{"formula": "Hf3WMo(PO4)6", "sg": "R3, No. 146", "xc": "r2SCAN+U", "average volume per atom [Å³ per atom]": 14}